crystal; case; method; remark; lower limit of log10 of the uptake rate on oxidised TiN over that on SiOCH (250 °C); lower limit of log10 of the uptake rate on oxidised TiN over that on SiOCH (350 °C); upper limit of log10 of the uptake rate on oxidised TiN over that on SiOCH (250 °C); upper limit of log10 of the uptake rate on oxidised TiN over that on SiOCH (350 °C)
TiN(111), with a full layer of O in the places of the next N, and H on one O in three versus methylated amorphous SiO2 (a model of SiOCH), with 2.8 Si-CH3 and 1.4 OH per nm²; "initial uptake of tricarbonyl(trimethylenemethane)ruthenium after the inhibitor bis(dimethylamino)dimethylsilane (100 Pa; a layer with a one-molecule gap in each cell wherever it stays, which leaves SiOCH with none), partial pressure of the precursor: 10 Pa"; transition-state theory on r2SCAN+rVV10 (no better than guessing on published processes); "this method missed its lab check on sticking probabilities; first steps on ideal surfaces, not a film's selectivity; one patch of a glass that a learned potential made; the limits are for a further step that takes 1 s or no time; the slab may have a lower form; this approach missed its lab check on selectivity; uptake on SiOCH may be too low; uptake on oxidised TiN is rough"; -3.4; -4.3; -2; 0.5